Q: What does DFT (r2SCAN) give for tetragonal TaNbPd (No. 129) (-4.5% (001) biaxial strain)?
A: The volume is 16.4 Å³ per atom.